| Compound | Space group | Theory | Result |
|---|---|---|---|
| orthorhombic BaPbP2O7 | Pnma, no. 62 | r2SCAN shifted to the HSE06 gap | onset of direct absorption at 1 per μm 6.36 eV; computed onset above band gap 0.34 eV; onset of direct absorption at 10 per μm 6.51 eV; direct absorption at 589 nm 0.00 per μm; efficiency of an ideal solar cell 0.5 μm thick by direct absorption 0.0 % |
| orthorhombic Gd2UN4 | Pbam, no. 55 | r²SCAN | net moment 0.00 μB per atom |
| tetragonal BaNd2MnS5 | I4/mcm, no. 140 | r²SCAN | mean Bader basin volume (Ba) 26.5 Å³; mean Bader basin volume (Nd) 18.5 Å³; mean Bader basin volume (Mn) 12.8 Å³; mean Bader basin volume (S) 27.8 Å³ |
| monoclinic Rb3H3P2O8 | C2/m, no. 12 | r²SCAN | electrons per atom (filled shells, Rb 4p) 6.0; band centre from the valence band top (filled shells, Rb 4p) -8.42 eV; electrons per atom (filled shells, H 1s) 0.4; band centre from the valence band top (filled shells, H 1s) -7.26 eV; electrons per atom (filled shells, P 3p) 1.1; band centre from the valence band top (filled shells, P 3p) -4.65 eV |
| trigonal Cs2PoF6 | P-3m1, no. 164 | r2SCAN shifted to the HSE06 gap | refractive index at long wavelengths 1.60; electronic permittivity 2.58; refractive index at 589 nm 1.62; birefringence at long wavelengths 0.022; birefringence at 589 nm 0.021; Abbe number 46 |
| monoclinic AgIn3Bi | P21/m, no. 11 | r2SCAN+rVV10 | energy of formation 0.04 eV per atom |
| Pr3Fe5O12 | Ia-3d | r2SCAN+U | nearest neighbours (Fe–O) 1.88 Å; nearest neighbours (Pr–O) 2.45 Å |
| monoclinic Hf2W2C3 | C2/m, no. 12 | r²SCAN | permittivity at 633 nm (ε1) 5.2; permittivity at 633 nm (ε2) 14 |
| tetragonal Ag2CdI4 | I-42m, no. 121 | r2SCAN+rVV10 | field gradient Vzz (Ag) -0.80 ×10²¹ V/m²; field gradient's asymmetry (Ag) 0.00; field gradient Vzz (Cd) 2.36 ×10²¹ V/m²; field gradient's asymmetry (Cd) 0.00; field gradient Vzz (I) -21.8 ×10²¹ V/m²; field gradient's asymmetry (I) 0.98 |
| VRh2Al3 | P4/mmm | r²SCAN | permittivity at 633 nm (ε1) 4.2; permittivity at 633 nm (ε2) 21 |
| trigonal CsLiNpBr6 | P-31c, no. 163 | r2SCAN+rVV10 | volume 38.8 Å³ per atom |
| tetragonal BaLa2MgCo | P4/mmm, no. 123 | r²SCAN | mean interband ε2 from 800 to 2500 nm 36 |
| triclinic C18H18N4NiO6 | P-1, no. 2 | r2SCAN+rVV10 | effective density of valence states at 300 K 2.7e+20 per cm³; distance to the next valence band of its spin 0.43 eV; distance to the valence top of the other spin 0.19 eV |
| tetragonal FrKN4 | I41/amd, no. 141 | r²SCAN | plasma frequency 1.93 eV; rms Fermi velocity 2.65 ×10⁵ m/s; resistivity times mean free path 40.8 ×10⁻¹⁶ Ω m²; lowest plasma frequency 1.10 eV; highest plasma frequency 2.23 eV; resistivity times mean free path along best axis 31.5 ×10⁻¹⁶ Ω m² |
| monoclinic CeIn2GaCl6 | P21/c, no. 14 | r2SCAN+U | energy of formation -1.58 eV per atom |
| orthorhombic Nb5Ir | Cmmm, no. 65 | r²SCAN | states at the Fermi level 0.53 per eV per atom |
| orthorhombic Sr2InAlTe5 | Cmc21, no. 36 | r2SCAN+rVV10 | computed least direct gap 1.12 eV; computed band gap with spin-orbit coupling 0.73 eV |
| tetragonal CaScAu2 | P4/mmm, no. 123 | r²SCAN | resistivity times mean free path along worst axis 11.5 ×10⁻¹⁶ Ω m² |
| orthorhombic RbHg2F | Cmcm, no. 63 | r2SCAN+rVV10 | nearest neighbours (Rb–F) 2.71 Å; nearest neighbours (Hg–Hg) 3.16 Å |
| rhombohedral Sr3AgPtO6 | R-3c, no. 167 | r²SCAN | bulk modulus 111 GPa |
| orthorhombic Cs2ZnPo2 | Ibam, no. 72 | r2SCAN+rVV10 | mean Bader charge (Cs) 0.74 e; mean Bader charge (Zn) 0.44 e; mean Bader charge (Po) -0.96 e |
| monoclinic MnV4O12 | C2, no. 5 | r2SCAN+U | gap slope with pressure 22.6 meV/GPa; computed gap slope with log volume -1.25 eV; computed least direct gap slope with log volume -1.61 eV; log moment slope with log volume 0.20; hydrostatic bulk modulus 55.2 GPa |
| monoclinic KCr(C2O4)2·2H2O | C2/m, no. 12 | r2SCAN+U | elastic constant (C46) 1.6 GPa |
| tetragonal Sc2Ru5AlSi2 | P4/mbm, no. 127 | r²SCAN | absorption of a small sphere in water (400 to 700 nm) 11 μm²/μm³; absorption of a small sphere in water (700 to 1350 nm) 7.7 μm²/μm³ |